Simulation summary

LAK on r2SCAN geometries predicts that an O atom (bonded to 1 In and 3 Zn; 3.96 Å from the defect) at interstitial H (charge -1; as a hydroxyl; nearest metals Zn at 2.5 Å, In at 2.7 Å, Ga at 2.7 Å, Ga at 2.9 Å and Ga at 3.0 Å) in a-In–Ga–Zn–O with cation ratio In:Ga:Zn = 2:1:2 (remark: such values missed their lab check; a learned potential made the glass; it may ionize in a larger cell; metals trap two of the electrons, and in HSE06 such forms are almost never as stable as charge +1; includes a lasting rearrangement of the glass) has a quadrupole coupling C_Q of ¹⁷O of 2.16 MHz.
transition-state theory on r2SCAN+rVV10 predicts that the reaction [C4H9S]* + RuCpEt(CO)2 → [C4H9S]Ru(C5H5)Et(CO)* + CO (RuCpEt(CO)2 = dicarbonyl(cyclopentadienyl)(ethyl)ruthenium) at a full inhibitor layer of butanethiol (bound by BuSH → C4H9S* + ½ H2; 5.7 per nm²), less one molecule per cell, on bare Ru(0001) (1.57 nm² cell, gas at 10 Pa) (remark: not checked against measurements; from a constrained structure, not a true saddle; with estimated vibrations) has a log10 of the prefactor of the reaction from the adsorbed state in s⁻¹ (250 °C) of 11.0 and a log10 of the rate constant of the reaction from the adsorbed state in s⁻¹ (250 °C) of -13.0.
r2SCAN+rVV10 predicts that the (001) surface of θ (C2/m) Al2O3 (with water at a chemical potential of -1.0 eV from a free molecule's energy at 0 K, lowest termination found) (remark: this method missed its lab check) has a surface energy of 0.77 J/m².
harmonic transition-state theory on RPBE//rev-vdW-DF2 predicts that the reaction Ti(CH3CH(CH3)O)3(NH2)* + H* → Ti(CH3CH(CH3)O)2(NH2)* + CH3CH(CH3)OH* on N/Ti-terminated TiN(100) (remark: the saddle is only one stage's, and another may be higher; DFT didn't follow the whole path) has a log10 of the forward rate constant in s⁻¹ (200 °C, per site at unit coverages) of -3.0, a log10 of the forward rate constant in s⁻¹ (300 °C, per site at unit coverages) of 0.0, a log10 of the forward rate constant in s⁻¹ (400 °C, per site at unit coverages) of 2.1 and a log10 of the backward rate constant in s⁻¹ (300 °C, per site at unit coverages) of 7.4.
r2SCAN on HSE06 geometries predicts that Mn on Si's site in diamond cubic Si in Fd-3m (charge -2, spin 5/2, about Td symmetry, nucleus: Si with 4 Si at 2.35 to 2.36 Å, 7.71 Å from the atom with the most spin, mean of 12 alike) has a net spin on the atom (in its Voronoi cell) of 0.005 electrons.
DFT-r2SCAN predicts that an In atom (bonded to 5 O; 3.71 Å from the defect) at an O vacancy holding one H (charge -1; as H on metal; the missing O was bonded to 2 In and 1 Zn; nearest metals Ga at 1.1 Å, Zn at 1.8 Å, Zn at 2.0 Å, In at 3.3 Å and Zn at 3.4 Å) in a-In–Ga–Zn–O with cation ratio In:Ga:Zn = 3:1:1 (remark: such values missed their lab check, which had only other elements; a learned potential made the glass; it may ionize in a larger cell; metals trap two of the electrons, and in HSE06 such forms are almost never as stable as charge +1) has a quadrupole coupling C_Q of ¹¹⁵In of -338 MHz and a field-gradient asymmetry η of 0.25.
DFT-HSE06 gives O on P's site next to O on P's site in zinc-blende InP in F-43m (in its lowest form at each charge) a relaxation volume (charge 0) of -35.0 Å³, a slope of the formation energy with tensile biaxial strain in the (001) plane (charge 0, minimum over orientations) of 125 meV/%, a slope of the formation energy with tensile biaxial strain in the (001) plane (charge 0, maximum over orientations) of 149 meV/%, a slope of the formation energy with tensile strain under uniaxial stress along [110] (charge 0, minimum over orientations) of 1 meV/% and a slope of the formation energy with tensile strain under uniaxial stress along [110] (charge 0, maximum over orientations) of 122 meV/%.
B2GP-PLYP-D3(BJ)//ωB97X-D3(BJ) predicts that the gas-phase dissociative ionization e⁻ + RuCpCl(CO)2 → RuCp(CO)2⁺ + Cl + 2 e⁻ (remark: not checked against measurements) has a thermochemical threshold energy at 0 K of 10.23 eV.
r2SCAN+rVV10 gives the band of the antisymmetric C-H stretch of CH3 bonded to Si (6 modes per cell) at the reacting site after the step O-H* + SiMe3(OEt) → O-SiMe3* + EtOH on amorphous SiO2 surface model (OH coverage = 4.1 nm⁻²) (simulation cell of 1.5 nm²) (remark: such values missed their lab check in r2SCAN+rVV10; one small patch, and a learned potential made the glass; the product may have lower forms) a harmonic wavenumber (intensity-weighted mean) of 3101 cm-1, an anharmonic wavenumber (Morse estimate) of 2974 cm-1 and a harmonic wavenumber with D in place of H of 2293 cm-1.
ωB97M-V//ωB97X-D3(BJ) predicts that the gas-phase dissociation GaCl2(dmae)⁺ → GaCl(dmae)⁺ + Cl (dmae: 2-dimethylaminoethoxo) (remark: not checked against measurements) has a dissociation energy at 0 K of 1.60 eV.
DFT-PBEsol gives polar orthorhombic (Pca21) HfO2 with Gd on 6.25% of the cation sites and compensating vacancies on 1.56% of the O sites (stress-free, one quasi-random Hf30Gd2O63 cell, single domain, axis 1 the long one and 3 along the polarization as counted from fluorite) (remark: not checked against measurements) an elastic constant C44 of 85 GPa, an elastic constant C55 of 80 GPa and an elastic constant C66 of 117 GPa.
DFT-r2SCAN gives a-MoN (spin-unpolarized, bonds defined by d ≤ r_cov(A) + r_cov(B) + 0.45 Å) (remark: a learned potential made the glass) a mean number of Mo neighbours of Mo of 8.46, a mean number of N neighbours of Mo of 4.56 and a mean number of Mo neighbours of N of 4.56.